Computed values

At the rev-vdW-DF2 on r2SCAN+rVV10 geometries level, one Re atom on free-standing monolayer 1H-MoS2 with O in place of one S of the upper face (remark: the same calculation in r2SCAN+rVV10 missed its lab check) shows an energy relative to an adatom on the pristine sheet at its deepest site of -1.72 eV and an ETS for penetration vs. adatom on the pristine sheet of 1.36 eV. At the HSE06+rVV10 on r2SCAN+rVV10 geometries level, single Re atom on freestanding single-vacancy (SV) graphene, one C atom removed (remark: the same calculation in r2SCAN+rVV10 missed its lab check) shows an energy relative to an adatom on the pristine sheet at its deepest site of -7.95 eV and an ETS for penetration vs. adatom on the pristine sheet of -4.19 eV.